Computed values

Compound	System	Theory	Remark	Initial-state Ga 1s binding energy relative to the average for gallium in the defect-free film [eV]	Ga 1s binding energy shift in the initial-state approximation, relative to the same atom without the defect [eV]
low-density a-InGaZnO4 model with ρ = 5.53 g·cm⁻³	Ga atom (bonded to 4 O; 3.89 Å from the defect) at an O vacancy (charge +2; the missing O was bonded to 2 In and 1 Zn; nearest metals In at 2.2 Å, In at 2.4 Å, Zn at 2.6 Å, Zn at 3.7 Å and Zn at 3.7 Å)	DFT (r2SCAN)	not checked against measurements; a learned potential made the glass; without the cell's charged background, about 0.2 eV higher per unit of positive charge; with the core hole its sign may differ	-0.32	0.00
amorphous Ga2O3	Ga atom (neighbours O at 1.84, 1.92, 1.97 and 2.02 Å; H at 1.71 Å; nearest metal Ga at 2.87 Å; 1.7 Å from the defect) at an O vacancy holding one H (charge +1; as H on metal; the missing O was bonded to 3 Ga; nearest metals Ga at 1.7 Å, Ga at 1.9 Å, Ga at 2.5 Å, Ga at 3.1 Å and Ga at 3.5 Å)	DFT (r2SCAN)	not checked against measurements; a learned potential made the glass; without the cell's charged background, about 0.2 eV higher per unit of positive charge; with the core hole its sign may differ	0.74	0.66